Computed values

With r2SCAN meta-GGA, we obtain for FeNi (R-3m) (remark: doubtful: it includes the strain energy of another functional's geometry) a ΔEf of 0.00 eV/atom.
Calculations on Cu2SiO4 (I4_1/amd) (biaxially strained by +2.4% in the (001) plane) with DFT-LDA yield a N(E) within ~0.4 eV of EF of 0.596 states/eV per atom and a largest local spin magnetic moment μ_spin of 0.000 μB.